Simulation summary

Crystal	Symmetry	System	Theory	Result
Ag12Sn3Sb	Pmm2, #25	+1.6% uniaxial strain along [001]	LDA	average DOS within approximately ±0.4 eV of the Fermi level 0.268 states/eV per atom
Ta3N5	Imm2	+1.5% biaxial strain in the (001) plane	LDA	theoretical Eg^dir 1.263 eV
LaLuTa2O8	P2, #3	-	PBE	mean bond length between the La site and its 6 nearest neighbours 2.425 Å
Zr2Ti4NbN7	R-3m, #166	+0.5% biaxial strain in the (0001) plane	PBE	unit-cell edge length a 3.111 Å; lattice parameter c 52.88 Å; calculated density 6.346 g/cm3; mean NN distance 2.183 Å; smallest first-neighbour distance of zirconium 2.249 Å; longest center-to-vertex distance in the Zr coordination polyhedron 2.259 Å
In2PSb	R-3m, #166	-	PET-OMat-S (machine-learned potential)	compression modulus 50 GPa
CdMnTe2	Cm, #8	+1.5% shear strain between [100] and [010]	HSEsol	net spin moment 0.00 Bohr magnetons per atom
ZnSiS3	Cc, #9	+3% uniaxial strain along [001], other dimensions held	PBEsol	electron band mass 0.68 m₀
In3GaTe4	I422, #97	-2.4% uniaxial strain along [001]	PBEsol	volume 29.2 Å3/atom
TaNb3P4	C2	-2% uniaxial strain along [100]	PBEsol	elastic strain energy 7.980 meV per atom; longitudinal stress in uniaxial tension (+) or compression (−) -8.331 GPa
Cu	Fm-3m	-	r2SCAN+D3(BJ)	average DOS within approximately ±0.2 eV of the Fermi level 0.280 states/eV per atom; average Fermi velocity 11.58 10⁵ m/s
NbNi4Sn	F-43m	-	PET-OMat-S (machine-learned potential)	Hill-averaged shear modulus GH 47.19 GPa; VRH Young's modulus 130.1 GPa; C11 219.5 GPa; C12 156.6 GPa; C44 61.96 GPa; VRH Poisson's ratio 0.378
TiTaCo2Si2	Pmn2_1, #31	+0.5% uniaxial strain along [001]	PBEsol	theoretical bandgap 0.00 eV